{"formula": "La3As4", "sg": "P-1", "xc": "r2SCAN+rVV10", "ρ [g cm⁻³]": 6.02, "energy above the convex hull of competing phases [meV per atom]": 70, "atomization energy per atom [eV per atom]": 5.08, "density of states at the Fermi level [per eV per atom]": 0.09}
{"formula": "LiMn2Zn", "sg": "F-43m, no. 216", "xc": "r²SCAN", "ρ [g cm⁻³]": 5.31, "energy above the convex hull of competing phases [meV per atom]": 73, "atomization energy per atom [eV per atom]": 2.41, "density of states at the Fermi level [per eV per atom]": 0.68}
{"formula": "Sn2SiTe6", "sg": "P-1, no. 2", "xc": "r2SCAN+rVV10", "ρ [g cm⁻³]": 5.96, "energy above the convex hull of competing phases [meV per atom]": 25, "atomization energy per atom [eV per atom]": 3.12, "density of states at the Fermi level [per eV per atom]": 0.37}
{"formula": "Co3RhSi2", "sg": "P2_1/m, no. 11", "case": "spin polarization neglected", "xc": "r²SCAN", "ρ [g cm⁻³]": 8.42, "atomization energy per atom [eV per atom]": 5.18, "density of states at the Fermi level [per eV per atom]": 0.898}
{"formula": "Ag2ScCl7", "sg": "P-1, no. 2", "xc": "r2SCAN+rVV10", "ρ [g cm⁻³]": 3.41, "energy above the convex hull of competing phases [meV per atom]": 57, "atomization energy per atom [eV per atom]": 3.27}
{"formula": "CaBiSiO4Cl", "sg": "P2/c, no. 13", "xc": "r2SCAN+rVV10", "ρ [g cm⁻³]": 5.26, "energy above the convex hull of competing phases [meV per atom]": 57, "atomization energy per atom [eV per atom]": 5.37}
{"formula": "CuHfTaTe5", "sg": "P21/m", "xc": "r2SCAN+rVV10", "ρ [g cm⁻³]": 7.86, "energy above the convex hull of competing phases [meV per atom]": 20, "atomization energy per atom [eV per atom]": 4.52, "density of states at the Fermi level [per eV per atom]": 0.17}
{"formula": "CuZn2O3", "sg": "P2/m, no. 10", "xc": "r²SCAN", "ρ [g cm⁻³]": 5.96, "energy above the convex hull of competing phases [meV per atom]": 101, "atomization energy per atom [eV per atom]": 3.81}
{"formula": "Sc3N", "sg": "P-3m1", "xc": "r²SCAN", "ρ [g cm⁻³]": 3.44, "energy above the convex hull of competing phases [meV per atom]": 24, "atomization energy per atom [eV per atom]": 5.29, "density of states at the Fermi level [per eV per atom]": 0.46}
{"formula": "Co2NiB2", "sg": "C2/m, no. 12", "xc": "r²SCAN", "ρ [g cm⁻³]": 7.89, "atomization energy per atom [eV per atom]": 5.53, "density of states at the Fermi level [per eV per atom]": 0.274}
{"formula": "Sc3AsO6", "sg": "P2_1/m, no. 11", "xc": "r2SCAN+rVV10", "ρ [g cm⁻³]": 3.70, "energy above the convex hull of competing phases [meV per atom]": 57, "atomization energy per atom [eV per atom]": 6.49}
{"formula": "Ca3Sb", "sg": "P-3m1, no. 164", "xc": "r²SCAN", "ρ [g cm⁻³]": 2.71, "energy above the convex hull of competing phases [meV per atom]": 183, "atomization energy per atom [eV per atom]": 2.81, "density of states at the Fermi level [per eV per atom]": 0.48}
{"formula": "Cs2Cu2TiTe4", "sg": "C222, no. 21", "xc": "r²SCAN", "ρ [g cm⁻³]": 5.32, "energy above the convex hull of competing phases [meV per atom]": -48, "atomization energy per atom [eV per atom]": 3.42}
{"formula": "ScGaO2", "sg": "C2/m, no. 12", "xc": "r²SCAN", "ρ [g cm⁻³]": 4.69, "energy above the convex hull of competing phases [meV per atom]": 86, "atomization energy per atom [eV per atom]": 5.90, "density of states at the Fermi level [per eV per atom]": 0.04}
{"formula": "Mg5B4", "sg": "R-3m", "xc": "r²SCAN", "ρ [g cm⁻³]": 2.23, "energy above the convex hull of competing phases [meV per atom]": 10, "atomization energy per atom [eV per atom]": 3.81, "density of states at the Fermi level [per eV per atom]": 0.23}
{"formula": "MoOs8Ir", "sg": "Amm2, no. 38", "xc": "r²SCAN", "ρ [g cm⁻³]": 21.23, "energy above the convex hull of competing phases [meV per atom]": 30, "atomization energy per atom [eV per atom]": 7.83, "density of states at the Fermi level [per eV per atom]": 0.58}
{"formula": "Na2NiIn2O5", "sg": "R3m", "xc": "r2SCAN+U", "ρ [g cm⁻³]": 5.83, "energy above the convex hull of competing phases [meV per atom]": 63}
{"formula": "FeTiSiO5", "sg": "Cc", "xc": "r2SCAN+U", "ρ [g cm⁻³]": 3.84, "energy above the convex hull of competing phases [meV per atom]": 15}
{"formula": "Nb3N2", "sg": "C2/m, no. 12", "xc": "r²SCAN", "ρ [g cm⁻³]": 8.23, "energy above the convex hull of competing phases [meV per atom]": 55, "atomization energy per atom [eV per atom]": 6.89, "density of states at the Fermi level [per eV per atom]": 0.42}
{"formula": "rock-salt LaN", "sg": "Fm-3m", "xc": "r²SCAN", "ρ [g cm⁻³]": 6.80, "atomization energy per atom [eV per atom]": 5.88, "expt.": "density = 6.73 g/cm³ (cubic, 298 K), cohesive energy = 6.26 eV per atom"}
{"formula": "BaPoO3", "sg": "Imma, no. 74", "xc": "r²SCAN", "ρ [g cm⁻³]": 7.72, "energy above the convex hull of competing phases [meV per atom]": -29, "atomization energy per atom [eV per atom]": 4.50}
{"formula": "Co2MnO5(OH)", "sg": "Cm, no. 8", "xc": "r²SCAN", "ρ [g cm⁻³]": 5.41, "energy above the convex hull of competing phases [meV per atom]": 10, "atomization energy per atom [eV per atom]": 4.63}
{"formula": "Sc5Hf5Si6", "sg": "Amm2, no. 38", "xc": "r²SCAN", "ρ [g cm⁻³]": 7.02, "atomization energy per atom [eV per atom]": 5.76, "density of states at the Fermi level [per eV per atom]": 0.72}
{"formula": "Fe2CuBe2Al", "sg": "P4/mmm, no. 123", "case": "spin polarization neglected", "xc": "r²SCAN", "ρ [g cm⁻³]": 6.11, "atomization energy per atom [eV per atom]": 4.04, "density of states at the Fermi level [per eV per atom]": 1.057}